DFT results

Ca9Te2SeC9 [P-62m, hexagonal] | SevenNet-l3i5 (machine-learned potential) | formation enthalpy -0.60 eV atom⁻¹
TaWRhNi5 [Amm2, orthorhombic] | hybrid DFT (HSE06) | formation enthalpy -0.17 eV atom⁻¹